First-principles data

[ωB97X-D3(BJ)] transition state of the gas-phase ligand metathesis of Rh(CH2CHCH2)(CO)2 with GeH4 yielding RhH(CO)2 and GeH3CH2CHCH2, singlet path, step 1 of 2: absolute value of the imaginary frequency = 89 1/cm, r_Rh–Ge (extra reactant–reactant bond) = 2.59 angstrom, Mayer bond index of the additional Rh–Ge bond joining the two reactants = 0.48, q_Hirshfeld (first reactant fragment) = 0.07 e
[ωB97X-D3(BJ)] transition state of the gas-phase oxygen transfer NiCl2 + N2O → NiOCl2 + N2, quintet path: absolute value of the imaginary frequency = 418 1/cm, q_Hirshfeld (first reactant fragment) = -0.17 e, Nα − Nβ on the first reactant fragment = 2.03
[ωB97X-D3(BJ)] transition state of the gas-phase ligand exchange Ni(dmap)2 + SiH(CH3)3 → NiH(dmap) + Si(CH3)3(OCH(CH2N(CH3)2)(CH3)), singlet path; dmap: 1-dimethylamino-2-propoxide: absolute value of the imaginary frequency = 66 1/cm, r_Ni–Si (extra reactant–reactant bond) = 2.36 angstrom, Mayer bond index of the additional Ni–Si bond joining the two reactants = 0.44, q_Hirshfeld (first reactant fragment) = 0.02 e
[B3LYP-D4/C-PCM] second transition state in the aqueous cleavage of the Ti-O bond of Ti(OH)3-OTi(OH)3 (a cluster model of TiO2) by HO2⁻ (keeping its O-O bond), 3 further explicit waters, etchant at 1 mol/L, a path on which the metal first binds the new group; at this point: H transfer: absolute value of the imaginary frequency = 622 1/cm
[ωB97X-D3(BJ)] transition state of the gas-phase ligand metathesis of WO2(C2H5)Cl with Zn(C2H5)2 yielding WO2(C2H5)2 and Zn(C2H5)Cl, singlet path: absolute value of the imaginary frequency = 29 1/cm, r_O–Zn (extra reactant–reactant bond) = 1.84 angstrom, Mayer bond index of the additional O–Zn bond joining the two reactants = 0.70, q_Hirshfeld (first reactant fragment) = -0.33 e
[ωB97X-D3(BJ)] transition state of the gas-phase ligand exchange Mo((CH3)3CN)2(N(CH3)2)2 + BH3 → MoH((CH3)3CN)2(N(CH3)2) + BH2N(CH3)2, singlet path, step 2 of 2: absolute value of the imaginary frequency = 117 1/cm, r_Mo–B (extra reactant–reactant bond) = 3.02 angstrom, Mayer bond index of the additional Mo–B bond joining the two reactants = 0.13, q_Hirshfeld (first reactant fragment) = 0.18 e
[ωB97X-D3(BJ)] transition state of the gas-phase silylation Co(EtCp)2 + SiH4 → Co(EtCp)(SiH3) + EtCpH, doublet path; EtCpH: 1-ethylcyclopentadiene: absolute value of the imaginary frequency = 1035 1/cm, r_Co–H (extra reactant–reactant bond) = 1.59 angstrom, Mayer bond index of the additional Co–H bond joining the two reactants = 0.41, q_Hirshfeld (first reactant fragment) = 0.07 e, Nα − Nβ on the first reactant fragment = 1.06
[ωB97X-D3(BJ)] the transition state of the gas-phase protolysis TaI5 + (CH3)3CNH2 → Ta((CH3)3CNH)I4 + HI, singlet path: absolute value of the imaginary frequency = 508 1/cm, q_Hirshfeld (first reactant fragment) = -0.02 e
[ωB97X-D3(BJ)] transition structure for the gas-phase insertion reaction between GeCl4 and SiHCl to give GeCl3SiHCl2, singlet path: absolute value of the imaginary frequency = 79 1/cm, q_Hirshfeld (first reactant fragment) = 0.04 e
[ωB97X-D3(BJ)] TS of the oxidative addition RhH(CO)3(g) + HF(g) → RhH2F(CO)3(g), singlet path: absolute value of the imaginary frequency = 1163 1/cm, q_Hirshfeld (first reactant fragment) = 0.31 e
[ωB97X-D3(BJ)] gas-phase SiH2I2 + NH2 → SiHI2 + NH3 abstraction transition state, doublet path: absolute value of the imaginary frequency = 799 1/cm, r_Si–N (extra reactant–reactant bond) = 3.05 angstrom, Mayer bond index of the additional Si–N bond joining the two reactants = 0.13, q_Hirshfeld (first reactant fragment) = 0.01 e, Nα − Nβ on the first reactant fragment = 0.28
[ωB97X-D3(BJ)] transition state of the gas-phase ligand metathesis of WO2Cl2 with SiH(CH3)3 yielding WH(O)2Cl and SiCl(CH3)3, singlet path: absolute value of the imaginary frequency = 167 1/cm, r_W–Si (extra reactant–reactant bond) = 3.23 angstrom, Mayer bond index of the additional W–Si bond joining the two reactants = 0.15, q_Hirshfeld (first reactant fragment) = -0.20 e